First-principles data

compound, symmetry, theory, bulk elastic modulus [GPa]
AgWF7, R3, r²SCAN+rVV10, 41
CeTa2Si2N, P4/mmm, DFT-PBE, 168